formula; symmetry; functional; calculated largest energy gap near the Fermi level [eV]; calculated occupied-unoccupied gap [eV]
In7P6As; #8; DD-r2SCANH; 1.310; 1.310